compound; case; functional; remark; integrated IR absorption intensity per cell, summed over both in-plane polarisations [km/mol]
α-cristobalite SiO2(101) with a single-silanol density of 4.9 nm⁻²; band of the O-H stretch of weakly hydrogen-bonded OH bonded to Hf and Si (one mode per cell) at the reacting site after the step O-HfCl3* + MeOH → O-HfCl2(OMe)* + HCl (earlier: HfCl4 binds at O-H and loses Cl as HCl), 1.6 nm² cell; GGA-PBEsol; "not checked against measurements; the product may have lower forms; rough, from few k-points"; 350